We ran PBEsol on Sn2HfS6 [P-3m1] (-1% biaxial strain in the (0001) plane) and found that its CBM effective mass is 0.49 m_e.
We ran rev-vdW-DF2 on tin hafnium oxide (SnHfO₃) [R3̄] (+3% equibiaxial strain in (0001)) and found that its CBM effective mass is 0.99 m_e.
We ran PBEsol on BaSrTiZrO₆ [F4̄3m] ((001) plane strained biaxially by -2.4%, remaining dimensions unchanged) and found that its CBM effective mass is 0.55 m_e.
We ran GLLB-SC on a sheet of Sn3Se4S2 (-2% uniaxial strain in its plane, at right angles to a shortest lattice vector) and found that its CBM effective mass is 0.35 m_e.
We ran r2SCAN on lanthanum lutetium aluminum oxide (LaLuAl₂O₆) [P4/mmm] and found that its CBM effective mass is 0.52 m_e.
We ran PBE on barium titanium tin oxide (Ba₂TiSnO₆) [P4/mmm] (-2.4% equibiaxial strain in (100)) (remark: doubtful) and found that its CBM effective mass is 0.70 m_e.
We ran PBEsol on sodium niobium oxide (Na₃NbO₈) [I4̄2m] and found that its CBM effective mass is 2.19 m_e.
We ran PBE on LiMnAsO₄ [I4̄] (uniaxially strained by -1.6% along [001]) and found that its CBM effective mass is 0.45 m_e.
When rubidium tungsten oxide (Rb₂WO₄) [Fd3̄m] is calculated with PBE, the CBM effective mass is 0.66 m_e.
We ran PBEsol on MgAs₂O₆ [P4₂/mnm] and found that its CBM effective mass is 0.27 m_e.
We ran PBE+D3(BJ) on K₄PbCTe [R3m] and found that its CBM effective mass is 1.57 m_e.
When strontium calcium titanium oxide (Sr₂CaTi₃O₉) [Cmmm] is calculated with LDA, the CBM effective mass is 0.51 m_e.
When aluminum gallium nitride (Al₃Ga₅N₈) [Pmm2] is calculated with rev-vdW-DF2, the CBM effective mass is 0.22 m_e.
When rhombohedral LaGaO₃ [R3̄c] (uniaxially strained by -0.75% along [0001]) is calculated with r2SCAN+D4, the CBM effective mass is 0.49 m_e.
When Bi₂Sb₂S₃Te₃ [Cm] (-2% equibiaxial strain in (010)) is calculated with PBE+D3(BJ), the CBM effective mass is 0.18 m_e.
We ran GLLB-SC on cadmium zinc sulfide (CdZn₅S₆) [P3m1] and found that its CBM effective mass is 0.20 m_e.
We ran r2SCAN on tetragonal K2SnCl6 [P4/mnc] (+1.5% uniaxial strain along [001]) and found that its CBM effective mass is 0.66 m_e.
When indium gallium aluminum oxide (In₂GaAlO₆) [R3] (-0.8% equibiaxial strain in (0001)) is calculated with WC, the CBM effective mass is 0.21 m_e.
We ran GFN1-xTB (tight binding) on tungsten molybdenum sulfide (W₃MoS₈) [Imm2] (+2% equibiaxial strain in (010)) and found that its CBM effective mass is 0.70 m_e.
We ran PBE on barium lanthanum aluminum oxide (BaLaAlO₄) [I4mm] and found that its CBM effective mass is 0.65 m_e.
We ran PBE on indium gallium aluminum nitride (InGa₃Al₂N₆) [Cm] (+0.75% equibiaxial strain in (001)) and found that its CBM effective mass is 0.18 m_e.
When cubic BaTiO3 [Pm-3m] is calculated with PBE, the CBM effective mass is 0.61 m_e. When BaTiO3 (P4mm) is measured, the electron mass is 6.5 m_e (n-type).
When cesium mercury sulfide (Cs₂HgS₂) [Pbam] (-2.4% equibiaxial strain in (010)) is calculated with PBEsol, the CBM effective mass is 0.56 m_e.
When SnAs₂S₄ [Pnma] is calculated with r2SCAN, the CBM effective mass is 0.28 m_e.
When indium gallium aluminum selenide (In₂GaAlSe₆) [Cm] is calculated with PBEsol, the CBM effective mass is 0.23 m_e.
We ran PBE on potassium tantalum niobium oxide (K₂TaNbO₆) [P4mm] (remark: doubtful) and found that its CBM effective mass is 0.43 m_e.
We ran PBE on hexagonal La2O3 [P-3m1] (+2% uniaxial strain along [1-100], other dimensions held) (remark: doubtful) and found that its CBM effective mass is 1.56 m_e.
When rock-salt MgS [Fm-3m] (-1% biaxial strain in the (001) plane) is calculated with GLLB-SC, the CBM effective mass is 0.39 m_e.
When chalcopyrite ZnSiAs₂ is calculated with PBE, the CBM effective mass is 0.13 m_e.
We ran LAK on BaAg2GeS4 [I-42m] (+3% biaxial strain in the (001) plane) and found that its CBM effective mass is 0.25 m_e.
We ran GFN1-xTB (tight binding) on W₄SSe₇ [P3m1] (uniaxially strained by -1% along [112̄0]) (remark: doubtful) and found that its CBM effective mass is 0.67 m_e.
We ran PBE+U on TaSbO₅ [Pm] and found that its CBM effective mass is 0.47 m_e.